Calculated properties

Pt3TiTeSe7 (Cm), sheet, 1 layer; rVV10; formation energy: -0.36 eV per atom
Cs3InF4 (R3m); PET-MAD-S 1.6+D3(BJ) (machine-learned potential); formation energy: -2.69 eV per atom
Fe4RuCoAl6 intermetallic (No. 65); DFT (PBEsol); formation energy: -0.44 eV per atom
sodium magnesium cobalt fluoride Na2MgCoF6 (No. 146); RPA@r²SCAN; formation energy: -3.01 eV per atom
Ba3Au4Cu2 intermetallic (No. 12); PET-OMAD-S (machine-learned potential); formation energy: -0.45 eV per atom
Mg6MnGa2 (P-62m); HSE06 hybrid DFT (remark: not the ground state; doubtful: it includes the strain energy of another functional's geometry); formation energy: -0.02 eV per atom
RhAu8 intermetallic (No. 139); vdW-DF3-opt1 (remark: doubtful: it includes the strain energy of another functional's geometry); formation energy: 0.05 eV per atom
yttrium scandium indium nitride YSc2InN4 (No. 12); AM05 (remark: doubtful: it includes the strain energy of another functional's geometry); formation energy: -1.31 eV per atom
L12 TiAl3 (Pm-3m); DFT-LDA (remark: doubtful: it includes the strain energy of another functional's geometry); formation energy: -0.40 eV per atom; vs expt.: TiAl3 (I4/mmm): formation enthalpy -142.26 kJ/mol (298 K)
Ge2BiSbS2Te3 (No. 8); r²SCAN+rVV10 (remark: doubtful: it includes the strain energy of another functional's geometry); formation energy: -0.13 eV per atom
GaInPAs (No. 25); LAK (remark: doubtful: it includes the strain energy of another functional's geometry); formation energy: -0.45 eV per atom
zinc cadmium actinium oxide ZnCdAc4O8 (No. 65); DFT (PBEsol) (remark: doubtful: it relaxed to a cell whose proportions differ from the given one's by over 8%); formation energy: -2.69 eV per atom